Al₂SeTe₂ in Imm2 was studied in r2SCAN+rVV10, where its E(VB) − E(VB−1) equals 0.33 eV. P₂SrZr in R3m was studied in DFT-HSE06, where its computed band gap equals 0.00 eV. Ga₄NiSm in Cmcm was studied in DFT-r2SCAN, where its real dielectric function ε1(633 nm) equals -3.4 and its imaginary part of the dielectric constant at a wavelength of 633 nm equals 27. AgCl₆MnRb in C2 was studied in r2SCAN+U+rVV10 shifted to the HSE06 gap, where its refractive index n (λ → ∞) equals 1.96, its optical dielectric constant equals 3.85, its refractive index at 589 nm equals 1.91, its long-wavelength refractive-index anisotropy equals 0.509, its Δn at 589 nm equals 0.645 and its direct absorption edge (α = 1 μm⁻¹) equals 1.68 eV. Within DFT-r2SCAN, Ga₂PdV in P4/mmm is found to have a number of electrons in occupied 3d states per V atom of 3.9, an occupied V 3d band center relative to the Fermi level of -1.77 eV, a number of electrons in occupied 4d states per Pd atom of 9.3, an occupied Pd 4d band center relative to the Fermi level of -3.54 eV, a number of electrons in occupied 4s states per Ga atom of 1.0 and an occupied Ga 4s band center relative to the Fermi level of -7.44 eV. NNbPtTi₂ in P4/mmm was studied in DFT-r2SCAN, where its unscreened Drude plasma energy equals 3.69 eV, its smallest principal value of unscreened ħω_p equals 3.48 eV, its position of the lowest plasmon resonance equals 13.59 eV, its solar absorptivity of the opaque material equals 43 %, its visible light transmittance of a 10 nm film equals 21 % and its spectral width of the hyperbolic regime equals 0.00 eV. NaAg5F6 in C2/m was studied in DFT-r2SCAN, where its E_form equals -1.44 eV/atom. Within r2SCAN shifted to the HSE06 gap, AlF₅Mg in Immm is found to have a direct absorption edge (α = 1 μm⁻¹) of 9.85 eV, a computed onset–gap separation (E_onset − E_gap) of 0.50 eV, a direct absorption edge (α = 10 μm⁻¹) of 10.49 eV, a linear absorption coefficient (direct transitions, 589 nm) of 0.00 per μm and an ideal solar cell efficiency for a 0.5 μm thick absorber with direct absorption only of 0.0 %.